Relaxed structures from a DFT study of a Si vacancy near the interface of Si3N4 on Si(111)

They can include metastable forms and reference structures, such as a clean host or a free molecule. Learned potentials proposed many of the starting structures, and made any amorphous part.

A periodic cell (H25N83Si171, charge +1, net moment 1 μB), relaxed in r2SCAN:
279
Lattice="11.5491 0 0 0 13.3358 0 -0.9832 0.6514 26.3475" pbc="T T T"
Si 1.592 3.376 0.502
Si 7.404 6.49 0.46
Si 11.124 6.668 0.476
Si 3.597 6.909 0.572
Si 11.207 0.293 0.709
Si 5.255 3.58 0.69
Si 1.78 10.159 0.686
Si 5.669 10.197 0.723
Si 3.474 0.174 0.764
Si 9.294 10.196 0.942
Si 9.32 3.375 0.992
Si 7.474 0.165 1.136
Si 1.622 5.664 1.189
Si 11.299 8.965 1.263
Si 7.436 8.822 1.404
Si 5.416 5.732 1.53
Si 3.672 9.072 1.483
Si 1.554 12.372 1.48
Si 3.465 2.363 1.572
Si 7.231 2.455 1.594
Si 9.292 5.641 1.607
Si 5.444 12.389 1.559
Si 11.292 2.383 1.709
Si 9.409 12.387 1.791
Si 1.624 5.611 3.673
Si 11.273 8.915 3.71
Si 7.374 8.905 3.817
Si 3.588 8.986 3.842
Si 1.584 12.313 3.849
Si 3.513 2.32 3.917
Si 7.327 2.351 3.935
Si 5.453 5.676 3.896
Si 5.437 12.345 3.904
Si 11.25 2.304 4.017
Si 9.28 5.63 3.957
Si 9.371 12.309 4.075
Si 1.646 7.814 4.537
Si 9.33 7.87 4.619
Si 11.278 11.106 4.648
Si 3.522 11.206 4.638
Si 7.364 11.168 4.62
Si 1.619 1.169 4.711
Si 5.432 1.219 4.726
Si 9.267 1.226 4.73
Si 3.519 4.543 4.653
Si 11.259 4.548 4.655
Si 5.447 7.865 4.727
Si 7.329 4.536 4.753
Si 1.632 7.77 6.929
Si 1.609 1.13 7.042
Si 3.523 4.475 7.048
Si 11.218 4.491 7.024
Si 9.281 7.825 6.976
Si 11.25 11.105 6.977
Si 3.529 11.186 6.996
Si 7.341 11.159 7.003
Si 5.441 1.185 7.082
Si 9.259 1.169 7.073
Si 7.302 4.481 7.117
Si 5.396 7.822 7.097
Si 11.224 6.722 7.723
Si 1.633 9.997 7.693
Si 9.283 10.045 7.728
Si 11.207 13.342 7.73
Si 1.594 3.352 7.793
Si 9.257 3.389 7.839
Si 7.342 6.72 7.801
Si 5.417 10.062 7.838
Si 3.538 13.395 7.842
Si 3.479 6.647 7.923
Si 7.337 13.377 7.874
Si 5.389 3.351 8.013
Si 1.627 9.966 10.008
Si 1.55 3.255 10.14
Si -0.362 6.675 10.054
Si 7.284 6.689 10.139
Si 9.274 10.01 10.059
Si -0.341 13.279 10.062
Si 9.216 3.35 10.2
Si 5.396 10.038 10.207
Si 3.531 13.407 10.192
Si 7.333 13.351 10.268
Si 3.443 6.548 10.36
Si 5.34 3.278 10.491
Si -0.313 8.918 10.747
Si 11.139 2.153 10.828
Si 9.239 5.627 10.847
Si 1.635 12.18 10.752
Si 3.462 8.831 10.909
Si 7.357 8.916 10.864
Si 9.295 12.202 10.879
Si 1.372 5.415 11.027
Si 5.384 12.254 11.095
Si 7.369 2.214 11.204
Si 5.47 5.553 11.162
Si 3.292 2.164 11.347
Si 0.168 4.604 13.021
Si -0.249 9.075 13.045
Si -0.139 2.248 13.144
Si 1.721 12.32 13.055
Si 9.563 5.759 13.15
Si 3.479 8.899 13.23
Si 7.383 8.986 13.184
Si 9.382 12.266 13.208
Si 1.979 1.306 13.475
Si 5.378 12.385 13.507
Si 5.778 5.583 13.556
Si 7.664 2.264 13.659
Si 9.421 8.034 13.912
Si -0.157 11.281 13.915
Si 4.397 3.657 13.991
Si 7.411 11.217 14.018
Si 5.447 7.961 14.095
Si 3.429 11.075 14.149
Si 9.656 1.006 14.26
Si 7.881 4.617 14.333
Si 1.489 8.105 14.312
Si 5.475 1.359 14.369
Si 0.697 5.952 14.712
N 2.271 1.348 15.227
N 3.63 3.764 15.525
H 7.567 11.036 15.495
H 2.076 0.418 15.597
N 9.656 8.317 15.634
N 0.237 11.377 15.633
N 5.408 8.685 15.669
H 7.219 2.137 15.794
N 3.059 10.544 15.834
N 1.012 8.664 15.944
N 9.946 13.674 15.867
N 8.231 4.882 16.039
N -0.381 6.179 16.029
H 9.133 9.111 15.992
N 4.907 1.21 16.087
Si 3.431 2.158 16.204
H 6.164 8.378 16.281
Si 1.388 10.296 16.395
Si -0.449 7.915 16.476
Si 4.349 9.636 16.649
H -0.154 3.301 16.714
Si 9.847 5.135 16.684
Si -0.48 12.53 16.696
N 7.272 2.284 16.803
N 10.415 3.519 16.852
Si 7.187 3.987 17.222
Si 4.052 4.354 17.152
Si 8.848 13.437 17.205
N 7.136 13.058 17.283
Si 6.049 1.194 17.397
N 5.661 4.586 17.375
H 3.251 7.715 17.505
H 2.027 5.477 17.592
H 8.21 7.904 17.6
H 3.589 12.511 17.625
N 5.282 10.625 17.687
N 9.77 11.999 17.692
N 0.793 13.179 17.709
N 3.235 2.827 17.777
N 3.668 8.591 17.807
N 2.978 5.505 17.944
H 0.706 0.82 17.96
N 10.8 8.347 18.144
N 1.008 10.56 18.078
Si 6.679 11.56 18.05
N 9.663 5.904 18.217
Si 9.72 2.806 18.266
N 9.446 1.135 18.43
Si 9.296 7.509 18.489
N 7.922 10.422 18.55
N 8.232 3.7 18.618
N 3.287 12.226 18.552
Si 1.615 12.069 18.759
N 5.172 1.485 18.999
H 10.032 5.414 19.025
Si 0.118 9.485 19.108
H 0.19 3.633 19.196
Si 4.514 11.209 19.201
Si 9.303 11.306 19.162
Si 4.471 8.435 19.303
Si 3.757 2.572 19.379
N -0.549 2.982 19.431
N 6.166 8.181 19.371
H 7.382 1.148 19.539
N 5.945 12.127 19.487
Si 3.099 5.607 19.673
Si 7.381 9.325 19.702
Si 8.745 0.746 19.938
H 1.636 1.744 19.905
N 3.726 7.153 20.099
N 8.499 7.838 20.055
N 10.393 10.277 20.069
N 4.084 4.186 20.185
Si 7.815 4.238 20.158
Si 5.612 13.641 20.173
N 6.614 5.469 20.253
N 4.173 9.862 20.276
N 8.635 12.411 20.329
N 1.228 9.071 20.374
N 2.45 2.015 20.454
N 1.542 6.147 20.492
Si 6.841 7.067 20.477
N 1.541 12.04 20.482
Si 2.232 7.724 20.815
N 9.304 4.582 20.927
H 9.087 7.946 20.892
Si 10.402 3.216 21.004
N 9.205 1.882 21.159
N 6.796 3.287 21.202
Si 5.512 4.447 21.179
N 7.234 10.003 21.236
N 4.406 12.999 21.263
Si 1.396 10.553 21.407
N 6.597 0.707 21.568
Si 2.809 12.555 21.637
Si 7.774 11.622 21.736
N 0.356 3.961 21.782
Si 10.246 10.188 21.83
Si 0.68 5.622 21.878
Si 7.634 2.017 21.966
Si 3.802 9.684 22.045
N 6.539 7.403 22.145
Si 2.089 1.999 22.183
N 2.772 8.28 22.367
N 2.786 10.978 22.357
Si 9.442 5.09 22.522
N -0.825 6.26 22.511
Si 6.634 9.025 22.561
N 0.188 10.497 22.557
N 9.145 11.241 22.641
Si 5.516 13.19 22.577
N 5.183 5.026 22.83
N 9.634 8.762 22.776
N 2.444 13.725 22.761
N 6.555 11.948 23.03
H 2.63 5.53 23.058
N 5.109 9.594 23.075
N 0.612 1.961 23.169
N 3.342 2.736 23.222
N 8.056 5.54 23.309
N 1.709 5.922 23.255
N 9.97 3.669 23.405
Si 6.456 6.145 23.375
Si 0.121 3.567 23.487
N 7.829 1.947 23.662
Si 10.499 7.518 23.655
Si 1.999 7.575 23.769
Si 8.927 9.98 23.822
N 4.973 0.626 24.009
Si 3.308 1.123 24.023
Si 4.398 3.892 23.977
N 0.448 8.237 24.135
N 7.31 9.58 24.098
Si 5.963 10.701 24.086
Si 0.226 9.976 24.205
Si 6.371 1.577 24.556
Si 9.141 2.705 24.577
N 5.628 3.046 24.844
Si 0.591 1.727 24.878
N 10.204 10.212 24.93
Si 8.35 5.724 24.995
H 3.936 7.913 24.996
H 2.091 11.161 25.036
N 6.72 6.462 25.146
N 9.682 6.893 25.125
N 0.638 3.504 25.163
H 6.311 3.725 25.176
N 2.966 7.671 25.18
N 10.357 1.482 25.334
H 3.248 5.502 25.327
N 1.174 10.829 25.307
H 10.173 11.138 25.343
H 4.939 12.28 25.252
N 2.166 1.015 25.372
N 3.849 4.69 25.379
N 5.057 11.276 25.393
N 8.538 4.058 25.591
H 7.648 13.336 25.573
N 7.067 0.782 25.852
H 8.112 11.229 25.853

A periodic cell (H25N83Si171, charge +2), relaxed in r2SCAN:
279
Lattice="11.5491 0 0 0 13.3358 0 -0.9832 0.6514 26.3475" pbc="T T T"
Si 7.404 6.508 0.437
Si 1.596 3.391 0.501
Si 11.121 6.691 0.475
Si 3.601 6.95 0.586
Si 3.477 0.192 0.733
Si 11.193 0.313 0.725
Si 5.261 3.617 0.671
Si 1.769 10.195 0.666
Si 5.671 10.218 0.72
Si 9.301 10.246 0.922
Si 9.343 3.383 0.963
Si 7.46 0.195 1.139
Si 1.628 5.701 1.178
Si 11.3 9.012 1.264
Si 7.457 8.861 1.383
Si 3.481 2.388 1.547
Si 5.424 5.769 1.522
Si 3.667 9.126 1.478
Si 1.558 12.413 1.481
Si 5.441 12.417 1.549
Si 7.248 2.495 1.582
Si 9.299 5.663 1.576
Si 11.31 2.414 1.712
Si 9.403 12.432 1.797
Si 1.657 5.717 3.668
Si 11.313 9.041 3.719
Si 7.433 9.006 3.789
Si 3.62 9.1 3.84
Si 3.546 2.411 3.899
Si 7.369 2.447 3.93
Si 9.33 5.729 3.922
Si 5.496 5.771 3.888
Si 1.618 12.426 3.858
Si 5.465 12.439 3.894
Si 11.289 2.405 4.022
Si 9.407 12.417 4.079
Si 1.68 7.935 4.538
Si 3.552 4.641 4.631
Si 11.3 4.654 4.646
Si 9.385 7.972 4.604
Si 3.553 11.323 4.649
Si 7.404 11.274 4.6
Si 1.658 1.284 4.737
Si 5.468 1.318 4.713
Si 9.311 1.333 4.742
Si 7.395 4.647 4.719
Si 5.506 7.983 4.672
Si 11.318 11.241 4.681
Si 1.687 7.949 6.933
Si 3.573 4.627 7.026
Si 11.278 4.639 7.016
Si 5.496 7.998 7.025
Si 9.377 7.975 6.968
Si -0.242 11.308 7.023
Si 7.401 11.311 6.978
Si 3.576 11.358 7.008
Si 1.662 1.305 7.085
Si 5.496 1.328 7.072
Si 9.319 1.317 7.093
Si 7.418 4.645 7.069
Si -0.242 6.858 7.748
Si 1.681 10.187 7.726
Si 9.345 10.205 7.704
Si -0.281 0.215 7.843
Si 1.635 3.534 7.842
Si 3.593 6.838 7.8
Si 7.426 6.885 7.759
Si 5.48 10.23 7.801
Si 3.59 0.233 7.888
Si 5.508 3.541 7.895
Si 9.34 3.532 7.866
Si 7.391 13.524 7.87
Si 1.686 10.23 10.049
Si 9.356 10.218 10.029
Si -0.229 6.859 10.094
Si 7.448 6.908 10.1
Si -0.277 0.254 10.219
Si 9.325 3.506 10.246
Si 1.62 3.553 10.217
Si 3.61 6.822 10.174
Si 5.47 10.254 10.164
Si 3.599 0.29 10.259
Si 5.565 3.539 10.303
Si 7.382 13.519 10.266
Si -0.25 9.107 10.719
Si 9.354 5.778 10.845
Si 3.553 9.06 10.836
Si 7.431 9.132 10.823
Si 9.354 12.398 10.884
Si 1.679 12.453 10.893
Si 1.663 5.768 11.002
Si -0.306 2.475 11.138
Si 3.578 2.556 11.087
Si 5.58 5.779 11.058
Si 5.437 12.434 11.12
Si 7.446 2.366 11.204
Si -0.203 9.005 13.004
Si 3.459 9.067 13.147
Si 7.431 9.166 13.136
Si 9.338 5.878 13.156
Si 9.368 12.28 13.201
Si 1.642 12.521 13.222
Si 3.068 3.078 13.364
Si 1.852 5.513 13.365
Si 5.96 5.944 13.424
Si 5.305 12.461 13.537
Si -0.481 2.587 13.585
Si 7.455 2.258 13.7
Si 9.381 8.101 13.885
Si -0.168 11.211 13.886
Si 5.444 8.178 14.004
Si 7.363 11.339 14.027
Si 1.488 1.471 14.068
Si 1.611 7.908 14.101
Si -0.282 5.035 14.189
Si 3.363 11.163 14.18
Si 9.499 0.986 14.315
Si 7.722 4.583 14.357
Si 5.382 1.329 14.569
N 4.178 2.639 14.658
H 7.555 11.092 15.489
N 9.71 8.234 15.599
N 5.429 8.722 15.63
N 0.181 11.165 15.622
N 1.943 1.498 15.756
N -0.509 5.856 15.818
N 1.083 8.374 15.797
N 3.021 10.451 15.815
N 9.889 13.529 15.876
N 8.204 4.742 16.029
H 9.39 9.108 16.009
N 4.801 0.805 16.221
Si 3.519 1.983 16.165
H 6.184 8.373 16.218
H 7.798 1.953 16.272
Si -0.401 7.604 16.316
Si 1.367 10.06 16.322
H 1.446 0.926 16.443
Si 4.328 9.588 16.629
N 6.953 2.291 16.72
H -0.236 3.086 16.665
Si 9.814 4.967 16.681
Si -0.517 12.34 16.66
N 10.374 3.351 16.936
Si 7.186 3.931 17.232
Si 8.868 13.256 17.243
N 7.154 12.983 17.305
Si 5.995 1.034 17.418
N 5.761 4.76 17.396
H 2.086 5.341 17.515
H 3.217 7.658 17.484
H 8.213 7.798 17.528
N 3.461 2.906 17.648
H 3.549 12.445 17.583
N 5.248 10.568 17.68
N 9.758 11.837 17.697
N 0.687 13.044 17.727
Si 4.245 4.434 17.765
N 3.679 8.511 17.78
N 2.941 5.525 18.025
N 10.86 8.139 18.044
N 1.022 10.368 18.02
Si 6.65 11.481 18.044
N 9.64 5.775 18.189
H 0.257 0.47 18.25
N 9.403 1.012 18.444
Si 9.735 2.678 18.362
Si 9.303 7.4 18.41
N 7.878 10.332 18.531
N 3.241 12.155 18.508
N 8.224 3.571 18.619
Si 1.581 11.905 18.702
N 5.111 1.396 19.014
H 10.107 5.345 18.981
Si 0.101 9.32 19.043
Si 4.473 11.156 19.18
Si 9.271 11.172 19.165
Si 3.735 2.47 19.328
H 0.208 3.413 19.327
Si 4.439 8.382 19.299
N 6.129 8.099 19.36
H 7.325 1.042 19.523
N 5.909 12.068 19.468
N -0.572 2.814 19.564
Si 2.983 5.622 19.741
Si 7.35 9.235 19.678
H 1.723 1.443 19.891
Si 8.679 0.636 19.951
N 4.106 4.173 20.017
N 8.486 7.755 19.993
N 10.357 10.116 20.023
N 3.682 7.125 20.133
Si 7.826 4.154 20.151
N 6.63 5.396 20.23
Si 5.562 13.558 20.183
N 4.134 9.815 20.264
N 8.601 12.3 20.317
N 2.409 2.022 20.375
N 1.188 8.997 20.365
N 1.494 11.952 20.428
Si 6.837 6.997 20.454
N 1.498 6.115 20.56
H 9.082 7.864 20.823
N 9.306 4.504 20.926
Si 2.198 7.703 20.859
Si 10.356 3.093 21.136
Si 5.523 4.398 21.149
N 9.128 1.776 21.17
N 6.77 3.218 21.178
N 7.194 9.918 21.212
N 4.363 12.892 21.25
Si 1.35 10.488 21.383
N 6.534 0.644 21.562
Si 2.748 12.507 21.603
Si 7.744 11.522 21.724
N 0.439 3.885 21.833
Si 10.215 10.07 21.801
Si 7.571 1.939 21.965
Si 0.69 5.562 21.961
Si 3.768 9.666 22.04
Si 1.992 2.042 22.143
N 6.511 7.339 22.119
N 2.729 10.946 22.345
N 2.74 8.271 22.388
Si 9.411 5.042 22.509
Si 6.591 8.959 22.546
N 0.145 10.426 22.531
N -0.825 6.168 22.561
N 9.12 11.137 22.606
Si 5.469 13.11 22.569
N 2.388 13.742 22.659
N 5.153 4.974 22.784
N 9.609 8.666 22.761
N 6.535 11.886 23.014
H 2.651 5.536 23.118
N 5.077 9.553 23.066
N 0.54 1.889 23.183
N 3.275 2.736 23.185
N 9.936 3.548 23.3
N 8.039 5.499 23.301
N 1.725 5.917 23.308
Si 6.434 6.097 23.361
Si 0.095 3.505 23.516
N 7.768 1.9 23.655
Si 10.488 7.462 23.672
Si 1.988 7.575 23.801
Si 8.902 9.893 23.801
Si 3.246 1.101 23.955
Si 4.349 3.869 23.956
N 4.909 13.919 23.969
N 0.426 8.208 24.146
N 7.281 9.51 24.081
Si 5.947 10.647 24.083
Si 0.191 9.948 24.195
Si 6.305 1.528 24.543
Si 9.099 2.644 24.551
N 5.556 2.996 24.822
Si 0.542 1.67 24.887
N 10.167 10.157 24.912
Si 8.333 5.702 24.991
H 3.914 8.028 24.999
H 2.037 11.183 24.987
N 6.701 6.434 25.126
N 9.662 6.874 25.132
N 0.597 3.468 25.17
H 6.231 3.67 25.18
N 2.969 7.711 25.193
H 4.919 12.252 25.211
N 2.14 0.983 25.334
N 10.308 1.449 25.332
H 3.32 5.575 25.297
N 1.129 10.842 25.276
H 10.115 11.089 25.307
N 3.857 4.718 25.351
N 5.047 11.252 25.376
N 8.558 4.03 25.552
H 7.617 13.326 25.583
N 7.008 0.756 25.843
H 8.129 11.285 25.83

A periodic cell (H25N83Si171, charge +2), relaxed in r2SCAN:
279
Lattice="11.5491 0 0 0 13.3358 0 -0.9832 0.6514 26.3475" pbc="T T T"
Si 1.59 3.377 0.502
Si 7.403 6.49 0.459
Si 11.123 6.669 0.475
Si 3.596 6.912 0.572
Si 11.204 0.293 0.707
Si 5.252 3.581 0.689
Si 1.78 10.161 0.685
Si 5.667 10.198 0.723
Si 3.472 0.174 0.762
Si 9.292 10.198 0.939
Si 9.319 3.375 0.988
Si 7.471 0.166 1.136
Si 1.62 5.666 1.186
Si 11.297 8.968 1.254
Si 7.434 8.823 1.399
Si 5.415 5.733 1.527
Si 3.67 9.075 1.482
Si 1.551 12.374 1.476
Si 3.463 2.364 1.569
Si 7.229 2.456 1.589
Si 9.29 5.641 1.604
Si 5.441 12.39 1.556
Si 11.29 2.384 1.706
Si 9.406 12.389 1.788
Si 1.619 5.614 3.668
Si 11.268 8.919 3.702
Si 7.37 8.908 3.811
Si 3.583 8.99 3.84
Si 1.579 12.316 3.844
Si 3.508 2.323 3.913
Si 7.324 2.353 3.93
Si 5.449 5.679 3.891
Si 5.432 12.347 3.901
Si 11.245 2.307 4.014
Si 9.275 5.633 3.952
Si 9.368 12.311 4.071
Si 1.64 7.818 4.529
Si 3.514 4.546 4.643
Si 11.252 4.551 4.647
Si 9.326 7.874 4.609
Si 11.274 11.108 4.641
Si 3.517 11.211 4.633
Si 7.36 11.171 4.613
Si 1.615 1.171 4.704
Si 5.429 1.222 4.717
Si 9.263 1.227 4.724
Si 7.323 4.538 4.746
Si 5.442 7.868 4.718
Si 1.624 7.777 6.921
Si 1.602 1.133 7.035
Si 3.513 4.48 7.038
Si 11.207 4.497 7.014
Si 9.277 7.831 6.965
Si 11.244 11.109 6.97
Si 3.522 11.19 6.991
Si 7.336 11.162 6.995
Si 5.439 1.187 7.073
Si 9.254 1.171 7.066
Si 7.297 4.485 7.109
Si 5.389 7.826 7.087
Si 11.217 6.727 7.713
Si 1.627 10.003 7.688
Si 9.277 10.05 7.72
Si 11.202 13.345 7.723
Si 1.583 3.357 7.776
Si 9.249 3.391 7.832
Si 7.338 6.726 7.784
Si 5.412 10.066 7.827
Si 3.533 13.402 7.832
Si 3.47 6.652 7.909
Si 7.333 13.379 7.866
Si 5.38 3.353 7.994
Si -0.371 6.685 10.044
Si 1.622 9.974 10.002
Si 1.527 3.266 10.121
Si 7.284 6.699 10.12
Si 9.271 10.015 10.051
Si -0.346 13.283 10.056
Si 9.206 3.353 10.193
Si 5.392 10.036 10.194
Si 3.533 13.393 10.183
Si 3.428 6.558 10.344
Si 7.335 13.351 10.261
Si 5.34 3.282 10.472
Si -0.318 8.925 10.744
Si 11.128 2.154 10.824
Si 9.231 5.63 10.834
Si 1.627 12.187 10.756
Si 3.455 8.837 10.902
Si 7.354 8.922 10.855
Si 9.294 12.204 10.876
Si 1.359 5.423 11.018
Si 5.462 5.558 11.119
Si 5.389 12.249 11.084
Si 7.361 2.211 11.202
Si 3.281 2.166 11.293
Si 0.153 4.609 13.015
Si -0.253 9.086 13.04
Si -0.154 2.257 13.141
Si 9.552 5.77 13.135
Si 1.732 12.339 13.057
Si 3.462 8.9 13.222
Si 7.381 8.98 13.174
Si 9.384 12.262 13.203
Si 1.967 1.332 13.495
Si 5.801 5.616 13.502
Si 5.376 12.337 13.491
Si 7.678 2.249 13.662
Si 9.419 8.044 13.916
Si -0.15 11.291 13.92
Si 7.422 11.205 14.022
Si 4.634 3.608 14.107
Si 5.432 7.983 14.094
Si 3.42 11.069 14.155
Si 9.667 0.992 14.272
Si 7.897 4.609 14.347
Si 1.479 8.109 14.314
Si 5.516 1.27 14.399
Si 0.668 5.965 14.704
N 2.265 1.388 15.242
N 3.733 3.74 15.519
H 7.565 11.027 15.499
H 1.991 0.489 15.64
N 9.653 8.325 15.634
N 0.246 11.38 15.634
N 5.41 8.689 15.668
H 7.22 2.144 15.803
N 3.06 10.54 15.835
N 1.008 8.665 15.944
N 9.954 13.667 15.874
N 8.242 4.881 16.044
N -0.389 6.184 16.033
H 9.117 9.103 16.005
N 4.913 1.159 16.095
Si 3.461 2.136 16.218
H 6.174 8.387 16.272
Si 1.391 10.294 16.401
Si -0.454 7.923 16.482
H -0.147 3.299 16.731
Si 9.857 5.133 16.705
Si 4.35 9.635 16.656
Si -0.472 12.522 16.707
N 7.246 2.299 16.81
N 10.421 3.515 16.861
Si 7.195 3.997 17.238
Si 4.073 4.363 17.18
Si 8.859 13.424 17.215
N 7.147 13.054 17.283
Si 6.06 1.181 17.417
N 5.678 4.623 17.379
H 3.25 7.713 17.508
H 2.025 5.451 17.598
H 8.219 7.895 17.605
H 3.591 12.503 17.621
N 5.286 10.624 17.686
N 9.778 11.991 17.698
N 0.799 13.185 17.712
N 3.263 2.834 17.771
N 3.671 8.588 17.808
N 2.978 5.505 17.942
H 0.653 0.807 18.011
N 10.8 8.35 18.146
N 1.009 10.56 18.078
Si 6.684 11.555 18.054
N 9.681 5.902 18.234
Si 9.728 2.802 18.28
N 9.446 1.132 18.433
Si 9.302 7.506 18.502
N 3.29 12.223 18.549
N 8.239 3.701 18.625
N 7.925 10.418 18.551
Si 1.619 12.067 18.763
N 5.171 1.481 19.002
H 9.985 5.395 19.059
Si 0.12 9.485 19.114
H 0.194 3.624 19.218
Si 4.517 11.209 19.205
Si 9.305 11.3 19.17
Si 4.475 8.434 19.306
Si 3.762 2.573 19.389
N -0.546 2.971 19.446
N 6.169 8.178 19.371
H 7.381 1.144 19.535
N 5.947 12.129 19.483
Si 3.098 5.608 19.679
Si 7.383 9.322 19.707
Si 8.743 0.742 19.943
H 1.659 1.686 19.907
N 3.728 7.151 20.098
N 8.501 7.836 20.063
N 10.395 10.274 20.073
N 4.088 4.186 20.182
Si 7.817 4.235 20.168
Si 5.611 13.636 20.179
N 6.618 5.466 20.256
N 4.176 9.861 20.277
N 8.635 12.407 20.331
N 2.453 2.021 20.449
N 1.232 9.07 20.374
N 1.546 6.145 20.493
Si 6.841 7.065 20.481
N 1.542 12.039 20.483
Si 2.235 7.723 20.818
N 9.308 4.581 20.928
H 9.086 7.945 20.903
Si 10.404 3.21 21.022
N 9.2 1.879 21.161
N 6.795 3.283 21.204
Si 5.514 4.448 21.184
N 7.235 10.003 21.238
N 4.407 12.988 21.264
Si 1.397 10.551 21.41
N 6.596 0.704 21.569
Si 2.809 12.553 21.641
Si 7.777 11.619 21.744
N 0.365 3.959 21.785
Si 10.247 10.184 21.836
Si 0.684 5.621 21.882
Si 7.631 2.013 21.971
Si 3.803 9.684 22.049
N 6.537 7.403 22.146
Si 2.085 2.006 22.183
N 2.774 8.28 22.368
N 2.786 10.977 22.359
Si 9.443 5.092 22.523
N -0.822 6.259 22.512
Si 6.634 9.024 22.565
N 0.19 10.495 22.559
N 9.147 11.239 22.645
Si 5.516 13.186 22.581
N 5.182 5.026 22.831
N 9.634 8.76 22.778
N 2.443 13.73 22.754
N 6.557 11.948 23.034
H 2.635 5.532 23.06
N 5.11 9.596 23.078
N 0.608 1.959 23.169
N 3.339 2.74 23.22
N 8.056 5.54 23.307
N 1.713 5.924 23.256
N 9.97 3.662 23.394
Si 6.455 6.145 23.377
Si 0.123 3.567 23.49
N 7.826 1.945 23.664
Si 10.502 7.517 23.658
Si 2.001 7.577 23.772
Si 8.929 9.977 23.826
N 4.97 0.628 24.007
Si 3.305 1.125 24.02
Si 4.395 3.893 23.977
N 0.45 8.237 24.138
N 7.311 9.578 24.101
Si 5.964 10.701 24.091
Si 0.229 9.975 24.208
Si 6.368 1.578 24.558
Si 9.141 2.703 24.575
N 5.626 3.048 24.844
Si 0.588 1.724 24.877
N 10.207 10.212 24.934
Si 8.351 5.724 24.994
H 3.94 7.903 24.999
H 2.095 11.161 25.037
N 6.72 6.461 25.146
N 9.682 6.892 25.125
N 0.634 3.503 25.164
H 6.31 3.727 25.174
N 2.968 7.673 25.182
N 10.355 1.481 25.332
H 3.233 5.495 25.328
N 1.177 10.831 25.307
H 10.174 11.142 25.338
H 4.936 12.281 25.252
N 2.164 1.014 25.369
N 3.844 4.69 25.379
N 5.055 11.277 25.394
N 8.542 4.058 25.587
H 7.64 13.333 25.572
N 7.062 0.78 25.852
H 8.11 11.233 25.85
